Formula & Space group & System & Theory & Remark & Result \\
\hline
SiOCN (amorphous, 11 at% H, model formula Si$_{40}$O$_{40}$N$_{18}$C$_{10}$H$_{14}$) & - & reaction Si-N + NH3 → Si-NH2 + H-N of one molecule with one Si-N bond, one representative 1.77 Å bond forming Si–N–Si angles of 107° and 122°, with 1 O, 2 N and 1 C ligands on the attacked Si and 3 Si on the leaving N & r²SCAN on r²SCAN+rVV10 geometries & barely checked against measurements; the glass is a bond-switching model; probably about 0.2 eV too low, to judge by coupled cluster on molecules; leaves out any barrier to the bond's final parting & transition-state energy (relative to the free gas and the empty glass) 3.83 eV \\
an SnS-type monolayer of SnTe & - & at +1% biaxial strain, relaxed from a polar start & DFT-r2SCAN & not checked against measurements & 2D stress along the armchair axis (positive if tensile) 0.31 N/m; 2D stress along the zigzag axis (positive if tensile) 0.53 N/m \\
an isolated pair of neutral Ru and La atoms & - & lowest electronic state found, head-on collision, by centre-of-mass energy & scalar-relativistic PBE0 & not checked against measurements & distance of closest approach (at 1000 eV) 0.715 Å; distance of closest approach (at 3000 eV) 0.519 Å \\
hydroxylated m-ZrO$_{2}$($\bar{1}$11) with 4.5 bridging OH/nm² & - & H2O adsorbed on a full inhibitor layer of acetylacetone (enol) (bound by Hacac + OH* → C5H7O2* + H2O; 3.0 per nm²), 1.33 nm² supercell & r²SCAN+rVV10 & - & change in the cell's dipole moment on adsorption (positive if its positive end points outward) 0.07 e Å; zero-point correction to the adsorption energy 0.13 eV; harmonic entropy of adsorption (250 °C, 1 bar) -157 J/(mol K) \\
WF$_{6}$ adsorbed on an α-cristobalite SiO$_{2}$(101) slab carrying 4.9 Si-CH$_{3}$ per nm² & - & non-dissociative adsorption, θ = 0.61 nm⁻² & RPBE-D3//r²SCAN+rVV10 & not checked against measurements; at best metastable, as a reacted form is lower in r2SCAN+rVV10 & adsorption energy (negative if bound) -0.29 eV \\
bare TiN(100) versus amorphous SiO2 with 4.1 OH per nm² & - & initial uptake of (1-ethyl-1,4-cyclohexadiene)(ethylbenzene)ruthenium after the inhibitor acetylacetone (enol) (100 Pa; a full layer wherever it stays), precursor at 10 Pa & transition-state theory on optB88-vdW//r²SCAN+rVV10 (no better than guessing on published processes) & r2SCAN+rVV10 missed its lab check on sticking probabilities; first steps on ideal surfaces, not a film's selectivity; one patch of a glass that a learned potential made; the reference surface relaxed to a lower form; the slab has a lower form; this approach missed its lab check on selectivity; uptake on SiO2 is rough; uptake on TiN(100) may be too low & log10 of the uptake rate on TiN(100) over that on SiO2 (150 °C) -56.8 \\
ZrN & Fm$\bar{3}$m & aluminum diffusion via vacancies, substitutional on the N site, paired with V_N & optB86b-vdW on r²SCAN geometries & not checked against measurements; activation energies built on it missed their lab check & migration barrier (in all three dimensions) 2.56 eV; top of the highest hop in which the guest moves (above the lowest guest-vacancy pair) 2.56 eV \\
the aqueous oxidation of the Si-Ge bond of SiH2(OH)-Ge(SiH3)3 (a cluster model of SiGe) by peracetic acid & - & 3 further explicit waters, etchant at 1 mol/L, multistep oxidation & B3LYP-D4/C-PCM & this method missed its lab check; ωB97M-V's barriers for Ge and SiGe are far above those from measured etch rates & Gibbs energy rise at 25 °C (between the two points that set ωB97M-V's barrier) 68.3 kJ/mol \\